With HSEsol, we obtain for HfTi5Sn4 (space group P4/m) (+1.5% biaxial strain in the (001) plane) a density of states N(E) averaged over approximately EF ± 0.2 eV of 0.596 states/eV per atom. Calculations on HfPbSc (space group P4/nmm) with v2-sregTM yield a density of states N(E) averaged over approximately EF ± 0.2 eV of 0.613 states/eV per atom.